DFT results

At the r2SCAN meta-GGA level, lithium tantalum oxide (LiTaO₃) (P1̄) shows a cV(298 K) of 0.391 J/g·K.